rev-vdW-DF2 run on antimonselite (Sb2Se3), two-dimensional (2D) nanosheet, thickness 1 layer finished: average distance from each atom to its closest neighbor = 2.726 Å, vertical distance between the top and bottom atoms = 6.254 Å, unit cell dimension a = 4.012 Å, b = 9.838 Å
rVV10 run on VSe2 [P-6m2] finished: volume = 20.9 Å³ per atom